Computed values

PBE+D3 predicts that monoclinic In2GaSb3 (Cm) has a cell volume per atom of 33.7 Å^3/atom.

MACE-MPA-0+D3(BJ) (machine-learned potential) predicts that cubic ordered Al0.75Ga0.25N (Pm-3m) (ε_biax = +0.75% in the (001) plane) has a cell volume per atom of 8.6 Å^3/atom.